Computed values

With DFT-r2SCAN, we obtain for He at a vacancy trap on the Al sublattice of cubic Ni3Al [#221] (helium with 12 Ni in its first coordination shell) (remark: run without spin, though r2SCAN would give the crystal moments) a q_Bader(He) of -0.09 e and a He Bader volume of 5.1 Å³.

Calculations on He hopping between interstitial positions in orthorhombic TiSi2 [#63] (at the top of the highest barrier on the 3D diffusion pathway, 4 Si and 1 Ti neighboring He) with DFT-r2SCAN yield a q_Bader(He) of -0.19 e and a He Bader volume of 4.0 Å³.

Calculations on one He atom in amorphous GeSe network (energetically preferred site in one glass model, centered 2.96 Å from the nearest atom of the unperturbed network, closest approach He–Se at 3.08 Å, guest at rest) with r²SCAN+rVV10 (remark: a learned potential made the glass) yield a Bader effective charge of helium of -0.03 e, a maximum atomic displacement of the glass of 0.20 Å and a distortion energy of the glass matrix of 0.02 eV.

Calculations on He in an interstitial position in cubic RhAl [#221] (energetically preferred site, He with 1 Al and 1 Rh neighbors) with DFT-r2SCAN yield a q_Bader(He) of -0.17 e and a He Bader volume of 3.8 Å³.

With r²SCAN+rVV10, we obtain for one He atom in amorphous La2Si2O7 network (energetically preferred site in one glass model, centered 2.96 Å from the nearest atom of the unperturbed network, closest approach He–La at 2.96 Å, guest at rest) (remark: a learned potential made the glass) a Bader effective charge of helium of -0.02 e, a maximum atomic displacement of the glass of 0.02 Å and a distortion energy of the glass matrix of 0.00 eV.

With r²SCAN+rVV10, we obtain for one He atom in amorphous GeSe2 (at one cell's lowest site, centred 3.45 Å from the nearest atom of the undisturbed glass, closest contact He to Se 3.47 Å, at rest) (remark: a learned potential made the glass) a Bader effective charge of helium of -0.02 e, a maximum atomic displacement of the glass of 0.05 Å and a distortion energy of the glass matrix of 0.00 eV.

With r²SCAN+rVV10, we obtain for one He atom in amorphous Y2O3 network (energetically preferred site in one glass model, centered 2.43 Å from the nearest atom of the unperturbed network, closest approach He–Y at 2.46 Å, guest at rest) (remark: a learned potential made the glass) a Bader effective charge of helium of -0.04 e, a maximum atomic displacement of the glass of 0.09 Å and a distortion energy of the glass matrix of 0.01 eV.